* Hf0.5Zr0.5O2:Sr (Pca2₁, 3.12% cation-site substitution, 1.56% of O sites vacant for charge balance), (001) film, -2% biaxial strain, Zr16Hf15SrO63 SQS cell, single domain, axis 1 = long axis, axis 3 ∥ P (fluorite reference): r²SCAN (remark: not checked against measurements) piezoelectric coefficient e33 -0.74 C/m2, piezoelectric coefficient e31 -0.85 C/m2, piezoelectric coefficient e32 -1.75 C/m2, piezoelectric coefficient e15 -0.07 C/m2, piezoelectric coefficient e24 0.73 C/m2